formula; case; functional; remark; result
MoF6 on CH3/Mo(321) at a precoverage of 5.4 CH3/nm²; 1.11 nm² cell; optB88-vdW//rev-vdW-DF2; "the same calculation in rev-vdW-DF2 missed its lab check on clean surfaces; it may split as it lands"; surface binding energy of the adsorbate, E_b (negative if bound) -3.60 eV
Ir(acac)(CO)2 adsorbed on Ir(211) precovered with 7.7 O per nm²; 1.82 nm² cell, acac: acetylacetonate; optB88-vdW//rev-vdW-DF2; "the same calculation in rev-vdW-DF2 missed its lab check on clean surfaces; an adsorbed state may be short-lived; it may split as it lands"; "surface binding energy of the adsorbate, E_b (negative if bound) -1.24 eV; coverage-induced change in adsorption energy from the clean surface (positive if weaker) 3.00 eV"